Computed values

| compound | symmetry | system | method | result |
|---|---|---|---|---|
| LiScIrP | F-43m | - | PBEsol | lowest optical-branch frequency at the BZ center (negative for an imaginary mode) 164.2 cm^-1 |
| PbCd<sub>2</sub>S<sub>3</sub> | Imm2 | uniaxial [001] strain of +1.5% | r²SCAN | lowest optical-branch frequency at the BZ center (negative for an imaginary mode) 25.83 cm^-1; average ε<sub>∞</sub> 5.824; long-wavelength refractive index n<sub>∞</sub> averaged over polarisation directions 2.413 |